Computed values

formula & symmetry & case & functional & result & measured \\
\hline
Ba2BiScO6 & Fm-3m & - & r²SCAN & density ρ 7.04 g cm⁻³; formation energy with respect to competing phases -98 meV per atom; E$_{coh}$ 5.42 eV/atom & - \\
Hf$_{2}$InC MAX phase & - & - & PBEsol & electron-phonon resistivity at 300 K 12.2 μΩ·cm & resistivity = 55 μΩ cm (211 MAX phase, 300 K) \\
scheelite ZrGeO$_{4}$ & - & - & r²SCAN & net spin moment 0.00 μB/atom & - \\
Re$_{3}$Ni & P6$_{3}$/mmc, #194 & - & r²SCAN & net spin moment 0.00 μB/atom & - \\
ZrBeB & P$\bar{6}$m2, #187 & - & r²SCAN & lowest optical phonon frequency ω$_{opt}$(Γ) 322 cm-1; ω$_{max}$(Γ) without LO-TO splitting 689 cm-1 & - \\
MnP-type PtSi & - & - & r²SCAN & net spin moment 0.00 μB/atom & - \\
Ba2BiBr & R-3m & gap: own, wavelength: 2000, thickness: 500 & r2SCAN+rVV10 & birefringence value (Δn) at λ = 2000 nm 0.052 & - \\
K$_{3}$GaF$_{6}$ & Fm$\bar{3}$m, #225 & - & r²SCAN & optical permittivity ε$_{opt}$ 1.95; lowest optical phonon frequency ω$_{opt}$(Γ) -91 cm-1; highest optical phonon frequency for q → 0 including the nonanalytic term 565 cm-1 & - \\